First-principles data

Task: estimate the HSE06 result for Ba2BiSbO6 (R-3) (remark: doubtful: two programs disagree under PBEsol).
Answer: shortest Ba–neighbor distance in the first coordination shell 2.751 Å and maximum distance from Ba to its first-shell neighbors 2.751 Å

Task: estimate the HSE06 result for Ba6SSe3Te2 (C2/m).
Answer: shortest Ba–neighbor distance in the first coordination shell 3.274 Å and maximum distance from Ba to its first-shell neighbors 3.466 Å

Q: What does r²SCAN give for BaAgN (C2/c)?
A: The shortest Ba–neighbor distance in the first coordination shell is 2.762 Å and the maximum distance from Ba to its first-shell neighbors is 2.951 Å.

Task: estimate the HSE06 result for Ba2LaTaO6 (R-3) (-1.5% biaxial strain in the (11-20) plane) (remark: doubtful: the cells may differ in a second way, such as a distortion that only some of them made, so their differences needn't come from the stated change).
Answer: shortest Ba–neighbor distance in the first coordination shell 2.688 Å, maximum distance from Ba to its first-shell neighbors 2.766 Å and relative change in the (11-20) interplanar spacing 1.319 %

Q: What does HSE06 give for Ba2Sc2O5 (Pbam) (remark: doubtful: two programs disagree under PBEsol)?
A: The shortest Ba–neighbor distance in the first coordination shell is 2.674 Å.